Computed values

| Formula | Space group | Theory | Ratio of POP to total scattering rate for holes in the pristine crystal at T = 900 K [%] | p-type power factor anisotropy at 900 K (AMSET, best-axis peak over worst-axis value at the same doping) | Peak thermoelectric power factor (PF) for holes along the most favorable axis calculated with AMSET at 900 K [μW/(cm K²)] | p-type conductivity at p = 10¹⁹ cm⁻³ and 900 K (AMSET) [S/cm] | Hole mobility at p = 10¹⁹ cm⁻³ and 900 K (AMSET) [cm² V⁻¹ s⁻¹] |
|---|---|---|---|---|---|---|---|
| Ca3(BO3)P | P63/mmc | AMSET without the carriers' screening of phonons (r²SCAN's bands fitted to HSE06's, with spin-orbit coupling) | 86 | 3.9 | 11.6 | 1 | 1 |
| Cd4BeS5 | I-4 | AMSET without the carriers' screening of phonons (r²SCAN's bands fitted to HSE06's, with spin-orbit coupling) | 94 | 1.1 | 12.4 | 5 | 3 |
| Na2MgGeTe4 | No. 121 | AMSET without the carriers' screening of phonons (r²SCAN's bands fitted to HSE06's, with spin-orbit coupling) | 94 | 1.6 | 12.1 | 6 | 4 |
| Al2GeTe | I-42d | AMSET without the carriers' screening of phonons (r²SCAN's bands fitted to HSE06's, with spin-orbit coupling) | 84 | 1.1 | 42.6 | 48 | 30 |
| chalcopyrite zinc silicon arsenide | - | AMSET without the carriers' screening of phonons (r²SCAN's bands fitted to HSE06's, with spin-orbit coupling) | 86 | 1.1 | 58.0 | 77 | 48 |
| Rb4CdCl6 | No. 167 | AMSET without the carriers' screening of phonons (r²SCAN's bands fitted to HSE06's, with spin-orbit coupling) | 98 | 1.0 | 0.2 | 0.00 | 0.0 |
| Cu2Ta4O11 | C2/c | AMSET without the carriers' screening of phonons (r²SCAN's bands fitted to HSE06's, with spin-orbit coupling) | 99 | 27.8 | 3.4 | 1 | 1 |
| Rb2ZnSnTe4 | No. 121 | AMSET without the carriers' screening of phonons (r²SCAN's bands fitted to HSE06's, with spin-orbit coupling) | 96 | 1.6 | 12.3 | 8 | 5 |